First-principles data

AcPdAu [P63/mmc] was studied in DFT-r2SCAN, where its cell volume per atom equals 25.4 Å^3/atom.